First-principles data

r2SCAN predicts that BaLa2CdO5 in I4/mcm has a ⟨q_Bader⟩(Ba) of 1.56 e, a ⟨q_Bader⟩(La) of 2.07 e, a ⟨q_Bader⟩(Cd) of 1.11 e and a ⟨q_Bader⟩(O) of -1.36 e.
r²SCAN+rVV10 gives C6H8MnN2O4S in Cmcm a ⟨q_Bader⟩(N) of -1.24 e, a ⟨q_Bader⟩(H) of 0.25 e, a ⟨q_Bader⟩(Mn) of 1.55 e, a ⟨q_Bader⟩(C) of 0.10 e, a ⟨q_Bader⟩(O) of -1.43 e and a ⟨q_Bader⟩(S) of 4.06 e.
r2SCAN gives ScPd4 in Imma a ⟨q_Bader⟩(Sc) of 1.68 e and a ⟨q_Bader⟩(Pd) of -0.42 e.
r2SCAN gives Ag2O in Cmcm a ⟨q_Bader⟩(Ag) of 0.50 e and a ⟨q_Bader⟩(O) of -1.00 e.
r²SCAN+rVV10 predicts that CsRbSiTeSeS in C2/m has a ⟨q_Bader⟩(Cs) of 0.80 e, a ⟨q_Bader⟩(Rb) of 0.81 e, a ⟨q_Bader⟩(Si) of 2.06 e, a ⟨q_Bader⟩(Te) of -0.92 e, a ⟨q_Bader⟩(Se) of -1.32 e and a ⟨q_Bader⟩(S) of -1.42 e.
r2SCAN predicts that La3RhPt8 in R-3m has a ⟨q_Bader⟩(La) of 1.62 e, a ⟨q_Bader⟩(Rh) of -0.38 e and a ⟨q_Bader⟩(Pt) of -0.56 e.
r²SCAN+U gives HoMnO3 in Pnma a ⟨q_Bader⟩(Ho) of 2.20 e, a ⟨q_Bader⟩(Mn) of 1.80 e and a ⟨q_Bader⟩(O) of -1.33 e.
r²SCAN+rVV10 gives KSrBi in Pnma a ⟨q_Bader⟩(K) of 0.73 e, a ⟨q_Bader⟩(Sr) of 1.33 e and a ⟨q_Bader⟩(Bi) of -2.06 e.